alpha-quartz SiO2 (P3_221), defect pair of substitutional Hf on the Si site and substitutional S on the O site, charge +3, spin 1/2, about C1 symmetry, nucleus: O with 1 Si at 1.66 Å and 1 Hf at 1.89 Å, 2.93 Å from the atom with the most spin by DD-PBE0 on HSE06 geometries → ¹⁷O A_iso -7.82 MHz, ¹⁷O anisotropic hfi parameter (A∥ − a)/2 -2.40 MHz, quadrupolar coupling constant χ of oxygen-17 -3.17 MHz, net unpaired spin inside the atomic Voronoi polyhedron 0.019 electrons
monoclinic HfO2 (P2_1/c), defect pair of substitutional N on the O site and substitutional Y on the Hf site, charge -1, spin 1/2, on the O site with 4 Hf at a mean 2.20 Å, about C1 symmetry, nucleus: O with 2 Hf at 2.00 to 2.08 Å and 1 Y at 2.16 Å, 2.67 Å from the atom with the most spin by HSE06 (remark: this charge is never the stable one) → ¹⁷O A_iso -7.25 MHz, ¹⁷O anisotropic hfi parameter (A∥ − a)/2 -4.39 MHz, quadrupolar coupling constant χ of oxygen-17 -1.05 MHz, EFG asymmetry parameter η 0.18, net unpaired spin inside the atomic Voronoi polyhedron 0.024 electrons, net s-electron spin within the atom's projector augmented-wave sphere 0.001 electrons
α-Al2O3 (R-3c), Ge on Al's site next to N on O's site, charge -1, spin 1/2, about C1 symmetry, nucleus: O with 3 Al at 1.82 to 1.95 Å and 1 Ge at 2.21 Å, 2.21 Å from the atom with the most spin by r²SCAN on HSE06 geometries (remark: this charge is never the stable one; in a test radical the isotropic part was over 25% off the all-electron value) → ¹⁷O A_iso -57.4 MHz, ¹⁷O anisotropic hfi parameter (A∥ − a)/2 -8.90 MHz
monoclinic ZrO2 (P2_1/c), defect pair of substitutional Si on the Zr site and an O interstitial, charge -1, spin 1/2, about C1 symmetry, nucleus: O with 1 O at 1.99 Å and 3 Zr at 2.16 to 2.17 Å, 1.99 Å from the atom with the most spin by DD-PBE0 on HSE06 geometries (remark: this charge is never the stable one) → ¹⁷O A_iso -60.8 MHz, ¹⁷O anisotropic hfi parameter (A∥ − a)/2 -76.0 MHz, quadrupolar coupling constant χ of oxygen-17 -6.03 MHz, net unpaired spin inside the atomic Voronoi polyhedron 0.462 electrons
ordered Hf0.5Zr0.5O2 (Pc), defect pair of substitutional Ga on the Hf site and substitutional Si on the Hf site, polar orthorhombic phase, Hf and Zr in alternate (001) planes, charge 0, spin 1/2, about C1 symmetry, nucleus: O with 1 Ga at 1.89 Å, 1 Zr at 2.15 Å and 1 Hf at 2.22 Å, 2.99 Å from the atom with the most spin by HSE06 (remark: a lower, rearranged state exists) → ¹⁷O A_iso -3.29 MHz, ¹⁷O anisotropic hfi parameter (A∥ − a)/2 -3.02 MHz, quadrupolar coupling constant χ of oxygen-17 -4.02 MHz, EFG asymmetry parameter η 0.68, net unpaired spin inside the atomic Voronoi polyhedron 0.016 electrons, net s-electron spin within the atom's projector augmented-wave sphere 0.001 electrons
HfSiO4 (I41/amd), F on O's site next to Y on Hf's site, charge -1, spin 1/2, about Cs symmetry, nucleus: O with 1 Si at 1.64 Å and 2 Hf at 2.08 to 2.28 Å, 1.64 Å from the atom with the most spin, mean of 2 alike by DD-PBE0 on HSE06 geometries (remark: this charge is never the stable one) → ¹⁷O A_iso -57.9 MHz, ¹⁷O anisotropic hfi parameter (A∥ − a)/2 -8.65 MHz, quadrupolar coupling constant χ of oxygen-17 3.13 MHz, net unpaired spin inside the atomic Voronoi polyhedron 0.061 electrons
rutile (TiO2), substitutional Pd on the Ti site, charge -2, spin 1, about D2h symmetry, nucleus: O with 3 Ti at 1.95 to 1.96 Å, 4.55 Å from the atom with the most spin, mean of 2 alike by PBEsol on HSE06 geometries → ¹⁷O A_iso -1.04 MHz, ¹⁷O anisotropic hfi parameter (A∥ − a)/2 -0.58 MHz, quadrupolar coupling constant χ of oxygen-17 0.84 MHz, net unpaired spin inside the atomic Voronoi polyhedron 0.007 electrons
monoclinic Ga2O3, substitutional Hg on the Ga site, charge 0, spin 1/2, on the Ga site with 6 O at a mean 2.00 Å, about C1 symmetry, nucleus: O with 3 Ga at 1.87 to 2.10 Å and 1 Hg at 2.23 Å, 2.23 Å from the atom with the most spin by r²SCAN on HSE06 geometries (remark: in a test radical the isotropic part was over 25% off the all-electron value) → ¹⁷O A_iso -42.9 MHz, ¹⁷O anisotropic hfi parameter (A∥ − a)/2 -23.7 MHz
rutile GeO2 (P4_2/mnm), defect pair of substitutional Sb on the Ge site and a Ge-site vacancy, charge -2, spin 1/2, about C1 symmetry, nucleus: O with 2 Ge at 1.91 Å, with the most spin by HSE06 → ¹⁷O A_iso -56.6 MHz, ¹⁷O anisotropic hfi parameter (A∥ − a)/2 -133 MHz, net unpaired spin inside the atomic Voronoi polyhedron 0.880 electrons, net s-electron spin within the atom's projector augmented-wave sphere 0.014 electrons, p-projected spin magnetization within the atom's PAW sphere 0.710 electrons
cubic Y2O3, substitutional Co on the Y site, charge +2, spin 3, on the Y site with 6 O at a mean 2.28 Å, about C1 symmetry, nucleus: O with 1 Co at 1.83 Å and 3 Y at 2.40 to 2.46 Å, 1.83 Å from the atom with the most spin by HSE06 (remark: a lower, rearranged state exists) → ¹⁷O A_iso -12.3 MHz, ¹⁷O anisotropic hfi parameter (A∥ − a)/2 -3.19 MHz, quadrupolar coupling constant χ of oxygen-17 -3.18 MHz, EFG asymmetry parameter η 0.19, net unpaired spin inside the atomic Voronoi polyhedron 0.376 electrons, net s-electron spin within the atom's projector augmented-wave sphere 0.011 electrons
MgO (Fm-3m), F on O's site next to Ti on Mg's site, charge 0, spin 3/2, about Cs symmetry, nucleus: O with 6 Mg at 2.09 to 2.11 Å, 3.58 Å from the atom with the most spin by PBEsol on HSE06 geometries → ¹⁷O A_iso -17.1 MHz, ¹⁷O anisotropic hfi parameter (A∥ − a)/2 -1.03 MHz, quadrupolar coupling constant χ of oxygen-17 0.33 MHz, net unpaired spin inside the atomic Voronoi polyhedron 0.029 electrons